Computed values

With transition-state theory on HSE06-D3(BJ)//r2SCAN+rVV10 (no better than guessing on published processes), we obtain for the initial uptake of MoO2Br2 with no inhibitor on MoO3 (amorphous, OH: 4.1 nm⁻², Mo native oxide model) vs SiO2 (amorphous, OH: 4.1 nm⁻²) (precursor gas at 10 Pa) (remark: r2SCAN+rVV10 missed its lab check on sticking probabilities; first steps on ideal surfaces, not a film's selectivity; one patch of a glass that a learned potential made; the limits are for a further step that takes 1 s or no time; the slab has a lower form; this approach missed its lab check on selectivity; uptake on oxidised Mo is rough) a lower limit of log10 of the uptake rate on oxidized Mo over that on SiO2 at 250 °C of -5.1, a lower limit of log10 of the uptake rate on oxidized Mo over that on SiO2 at 400 °C of -3.9, a lower limit of log10 of the uptake rate on oxidized Mo over that on SiO2 at 550 °C of -3.1, an upper limit of the common logarithm of the ratio of the uptake rate on oxidized molybdenum to that on SiO2 at 250 °C of 1.0, an upper limit of the common logarithm of the ratio of the uptake rate on oxidized molybdenum to that on SiO2 at 400 °C of 0.9 and an upper limit of the common logarithm of the ratio of the uptake rate on oxidized molybdenum to that on SiO2 at 550 °C of 0.8.